Computed values

Sn2SeSO10 (C2) / WC / formation energy per atom: -1.0 eV/atom
TiPt12In3 (P4/mmm), neutral vacancy on the In sublattice (V_In) (site 2 of 2), cell size N_atoms = 32 / OFR2 / density of states within about 0.4 eV of the Fermi energy: 0.701 states/eV per atom
Hf2Ti2BiSb(100) surface (I4mm), t_film = 7.9 Å / HISS / calculated band gap: 0.0 eV
Fe2Co3Ni2, (100) film, about 8 Å thick (on the ordered crystal's own axes), with Cu for the outermost Fe / N12 / E_vac − EF: 4.1 eV
Ti2Ag3Al3 (Pmmm) / MACE-MPA-0 (machine-learned potential) / volume per atom: 17 Å³ per atom
Ca5CoO6 (C2/m), neutral Ca self-interstitial (Ca_i), cell size N_atoms = 36 / PBEsol / total spin moment ms of the cell: 7 μ_B / highest spin moment of any atom: 2.275 μ_B
Nb2Rh2AsP (P21/m) / LDA / density of states within about 0.4 eV of the Fermi energy: 0.614 states/eV per atom
Ba2FeBiO6 (I4/mmm), neutral H interstitial (H_i), cell size N_atoms = 30 / PBEsol+DMFT (remark: not the ground state) / largest screened d-shell local moment in the paramagnetic phase: 3.951 μ_B / largest instantaneous d-shell magnetic moment: 4.079 μ_B
Zr3VSe8 (R-3m), sheet, 1 layer / r2SCAN+D3(BJ) / magnetic moment: 0.1 μB/atom
CaPdRuGe2 (I-4m2), Pt substituting for Pd, 1 in 5 / rev-vdW-DF2 (remark: doubtful: it includes the strain energy of another functional's geometry) / substitution energy E_sub: -0.2 eV
NiB (Cmcm), O substituting for B, 1 in 12 / r²SCAN / density of states within about 0.4 eV of the Fermi energy: 0.358 states/eV per atom
Ti2Ru2NiAl (P3m1), neutral vacancy on the Ru sublattice (V_Ru) (next to 3 Al, 3 Ni, 3 Ru and 5 Ti), 36-atom cell, chemical potentials of the pure elements / SCAN+rVV10 (remark: doubtful: it includes the strain energy of another functional's geometry) / energy of formation: 1.9 eV
MoNiP (Pnma), (110) surface, 9.2 Å film / r²SCAN / density of states within about 0.2 eV of the Fermi energy: 0.700 states/eV per atom
WRh2Co(010) surface (Ama2), t_film = 9.2 Å / HSE06 (remark: doubtful) / magnetic moment: 0.4 μB/atom
Ta2W2O11 (R-3m), free-standing 2D crystal, 1-layer-thick film / r2SCAN+D3(BJ) / ionization potential: 9.3 eV
InGa3S4 (Cm) / r2SCAN+D3(BJ) / ρ: 4.137 g cm⁻³ / average nearest-neighbor distance: 2.352 Å / lattice constant a: 15.84 Å / unit cell dimension b: 3.647 Å / length of lattice vector c: 6.342 Å / lattice parameter β (conventional cell): 97.84 °